Computed values

rhodochrosite (manganous carbonate) (R-3c) / hybrid DFT (HSE06) / largest magnitude of the magnetisation integrated over one Mn-centred atomic sphere: 4.32 μB [lab value: ordered moment 5 μB (calcite, for Mn)]
CaPtCu (Imma) / DFT (r2SCAN) / elastic stiffness C11: 166 GPa / elastic stiffness C12: 64.2 GPa / elastic stiffness C13: 92.6 GPa / elastic stiffness C22: 213 GPa / elastic stiffness C23: 79.0 GPa / elastic stiffness C33: 161 GPa